Compound & System & Theory & Voronoi atomic spin population ρ [electrons] \\
\hline
diamond cubic silicon & substitutional Au adjacent to a F interstitial, charge +1, spin 1/2, about Cs symmetry, nucleus: Si with 3 Si at 2.34 Å and 1 Au at 2.46 Å, with the most spin & DD-PBE0 on HSE06 geometries & 0.260 \\